trigonal LaInWO6 [P-31c, No. 163], (10-10) facet, top layer In (out of InW), then 2 O, 2 O, W (out of InW) and 2 O / r2SCAN meta-GGA / outer atoms move out from slab middle (In) -0.24 Å
orthorhombic CaCuIn2 [Cmcm, No. 63], (010) facet, top layer Ca, then 2 In / r2SCAN meta-GGA / outer atoms move out from slab middle (Ca) -0.11 Å
orthorhombic Zr3SiC [Cmcm, No. 63], (011) facet, top layer 2 Zr, then Zr / r2SCAN meta-GGA / outer atoms move out from slab middle (Zr) -0.14 Å
tetragonal La2MoO6 [I41/acd, No. 142], (101) facet, top layer O, then half a layer of O, La and Mo / r2SCAN meta-GGA / outer atoms move out from slab middle (O) -0.09 Å
monoclinic Ti5NbO12 [C2/m, No. 12], (010) facet, top layer 3 O, then Ti5NbO6 / r2SCAN meta-GGA / outer atoms move out from slab middle (O) 0.06 Å
rutile-type manganous fluoride, (101) facet, top layer F, then Mn / r2SCAN+U / outer atoms move out from slab middle (F) -0.14 Å
tetragonal SmCuP2 [I4/mmm, No. 139], (101) facet, top layer half a layer of P, then P and Cu / r2SCAN meta-GGA / outer atoms move out from slab middle (P) -0.32 Å
cubic Ru2AlSn [Fm-3m, No. 225], (100) facet, top layer half a layer of Ru, then AlSn / r2SCAN meta-GGA / outer atoms move out from slab middle (Ru) -0.23 Å
monoclinic CaTi2F10 [C2, No. 5], (10-2) facet, top layer F, then F and CaTi2F6 / r2SCAN meta-GGA / outer atoms move out from slab middle (F) -0.62 Å
Rb2PtAs2 [Cmcm], (010) surface, ending in Rb over 2 As / r2SCAN+rVV10 (remark: The ionisation energy lies outside the usual range, so it may be wrong) / outer atoms move out from slab middle (Rb) -0.05 Å
orthorhombic CePdGa3 [Cmcm, No. 63], (110) facet, top layer Ga, then 2 Ga / r2SCAN meta-GGA / outer atoms move out from slab middle (Ga) -0.06 Å
triclinic AgTiF6 [P-1, No. 2], (01-1) facet, top layer F, then 2 F / r2SCAN meta-GGA / outer atoms move out from slab middle (F) -0.04 Å
Nb2O5 [C2], (001) surface, ending in O over Nb / r2SCAN meta-GGA / outer atoms move out from slab middle (O) -0.23 Å
monoclinic Rb3BP2 [C2/c, No. 15], (001) facet, top layer Rb, then P / r2SCAN+rVV10 / outer atoms move out from slab middle (Rb) -0.14 Å
SmTe2 [P4/nmm], (100) surface, ending in half a plane of SmTe2 over SmTe2 / r2SCAN+rVV10 / outer atoms move out from slab middle (Sm) -0.52 Å
ZnAl4O7 [C2/c], (201) surface, ending in Al over O, Al and 2 O / r2SCAN meta-GGA / outer atoms move out from slab middle (Al) -1.31 Å